Within HISS + transition-state theory with a kT/h prefactor, an O vacancy near the interface of orthorhombic HfO2(100) on amorphous SiO2 (3.0 Å into the orthorhombic HfO2 from interface 1, total charge +1, reaction: H in the O vacancy → the vacancy + H on a nearby anion) (remark: one path at one site in one model; not checked against measurements) is found to have a decadic logarithm of the forward rate constant in 1/s, corrected for zero-point energy, at 125 °C of -27.2, a decadic logarithm of the forward rate constant in 1/s, corrected for zero-point energy, at 400 °C of -10.6, a decadic logarithm of the ZPVE-corrected rate constant of the reverse reaction in s⁻¹ at 125 °C of -2.1 and a decadic logarithm of the ZPVE-corrected rate constant of the reverse reaction in s⁻¹ at 400 °C of 4.3. gaseous MnI(CO)3 (name: tricarbonyliodomanganese) was studied in binary-encounter-Bethe (BEB) theory on G0W0 levels//ωB97X-D3(BJ) (remark: not checked against measurements; a ground state's spin is unsure), where its Maxwellian EII rate coefficient at kT_e = 2 eV equals 5.6e-16 m³/s, its Maxwellian EII rate coefficient at kT_e = 3 eV equals 3.9e-15 m³/s, its Maxwellian EII rate coefficient at kT_e = 5 eV equals 2.3e-14 m³/s and its Maxwellian EII rate coefficient at kT_e = 10 eV equals 1.1e-13 m³/s. Within r2SCAN molecular dynamics, the recoil ejection of SiF from the surface of H-passivated Si(110) (one H per top-layer Si) after substitution of F for H at 0.8 nm⁻² (single 10.1 eV recoil event, entire SiF fragment knocked perpendicularly away from the surface, initially held by 3 Si–Si bonds with its Si atom 1.31 Å lower than the highest atom, lateral cell area 1.25 nm², 0 K) is found to have a potential energy change at 93.6 fs of 7.38 eV and a potential energy change at 120.6 fs of 7.72 eV. V_Al in zinc-blende AlAs (F4̄3m, No. 216) (μ_tot(q = -2) = 1 μB, μ_tot(q = -3) = 0 μB) was studied in r²SCAN (remark: the carrier changes its orbital on the way; from an extrapolated curve; such barriers missed their lab check, and real ones can be far lower), where its Marcus barrier for electron capture in charge state -2 equals 0.11 eV and its E_b (Marcus), hole capture, q = -3 equals 0.75 eV.